transition-state theory on ωB97M-V//r²SCAN+rVV10 run on H-terminated Si(110), reaction PH3(g) + H* → PH2* + H2(g) (exchange with a surface group; the two bonds swap partners) at a surface Si atom, lateral cell area of 1.25 nm² (remark: not checked against measurements) finished: log10 of the reaction rate per free site in s⁻¹ from the gas at 1 Torr and 400 °C = -15.1, log10 of the reaction rate per free site in s⁻¹ from the gas at 1 Torr and 600 °C = -10.9, log10 of the reaction rate per free site in s⁻¹ from the gas at 1 Torr and 800 °C = -8.2, log10 of the reaction rate per free site in s⁻¹ from the gas at 1 Torr and 1000 °C = -6.3
transition-state theory on RPBE//r²SCAN+rVV10 run on α-cristobalite SiO2(101) with 4.9 single silanols per nm², etch step (*O)2SiF2 + SF4(g) → (*O)SiF3 + *OSF3 (SF4 breaking the Si-O back bond; once the site has reacted with 1 HF), 1.63 nm² cell (remark: r2SCAN+rVV10 missed its lab check on barriers) finished: log10 of the reaction rate per free site in s⁻¹ from the gas phase at 1 Torr and 25 °C = -31.7, log10 of the reaction rate per free site in s⁻¹ from the gas phase at 1 Torr and 250 °C = -18.2, log10 of the reaction rate per free site in s⁻¹ from the gas phase at 1 Torr and 600 °C = -10.9